First-principles data

| Crystal | Space group | System | Theory | Remark | Result |
|---|---|---|---|---|---|
| Sr5RhAg2 | P-1 | - | HSEsol | - | average DOS within approximately ±0.4 eV of the Fermi level 0.522 states/eV per atom |
| Zr5Ge3 | P63/mcm | Cr_Ge defect, 8.33% Cr | DFT (PBEsol) | - | average DOS within approximately ±0.4 eV of the Fermi level 0.660 states/eV per atom |
| Hf5ZrCo4 | P4/mmm | Ni_Co defect (14-fold site), 1 in 16 | r2SCAN meta-GGA | - | average DOS within approximately ±0.4 eV of the Fermi level 0.635 states/eV per atom; spin polarisation near the Fermi level 22.76 %; total spin moment per cell 14.53 μB; maximum atom-resolved spin moment 1.373 μB |
| Rh3Sn4 | R-3m | - | HSE12s | - | average DOS within approximately ±0.4 eV of the Fermi level 0.349 states/eV per atom |
| CaRh2GaSi | I4mm | Al substituting for Ga, 1 in 5 | DFT (PBEsol) | - | average DOS within approximately ±0.4 eV of the Fermi level 0.401 states/eV per atom |
| MgZr2N | R3m | neutral V_N defect, 28-atom cell | r2SCAN meta-GGA | - | average DOS within approximately ±0.4 eV of the Fermi level 0.630 states/eV per atom |
| K2NbCl6 | P-3m1 | neutral H_i defect, 27-atom cell | r²SCAN+D3(BJ) | - | average DOS within approximately ±0.4 eV of the Fermi level 0.650 states/eV per atom |
| Sc2Pd2Ag | P4/mbm | - | BEEF-vdW | - | average DOS within approximately ±0.4 eV of the Fermi level 0.734 states/eV per atom |
| ZrTi5Co4Si6 | Amm2 | - | HSE06 hybrid DFT | - | average DOS within approximately ±0.4 eV of the Fermi level 0.493 states/eV per atom; energy relative to the composition-weighted average of Zr3Co2Si3 and Ti3Co2Si3 in their Cmcm forms 10.95 meV/atom |
| Ta | P63/mmc | - | HSE06 hybrid DFT | - | average DOS within approximately ±0.4 eV of the Fermi level 0.502 states/eV per atom |
| VGa3 | I4/mmm | Hg substituting for Ga (site 2 of 2), 1 in 27 | r²SCAN+rVV10 | - | average DOS within approximately ±0.4 eV of the Fermi level 0.277 states/eV per atom |
| Ag2Al | P-62m | neutral Al_Ag defect (12-fold site), 27-atom cell | DFT (PBEsol) | doubtful | average DOS within approximately ±0.4 eV of the Fermi level 0.292 states/eV per atom |
| YPt2Ge | Pnma | - | HSE06 hybrid DFT | - | average DOS within approximately ±0.4 eV of the Fermi level 0.282 states/eV per atom |
| CoNiGe4 | Fmmm | Si_Ge defect, 1 in 16 | r2SCAN meta-GGA | - | average DOS within approximately ±0.4 eV of the Fermi level 0.357 states/eV per atom |
| TiWP2 | P-3m1 | neutral V_Ti defect, 36-atom cell | r²SCAN+SOC | - | average DOS within approximately ±0.4 eV of the Fermi level 0.449 states/eV per atom |
| V4InC2Sb | P-6m2 | W substituting for V (site 2 of 2), 1 in 16 | optB88-vdW | - | average DOS within approximately ±0.4 eV of the Fermi level 0.797 states/eV per atom |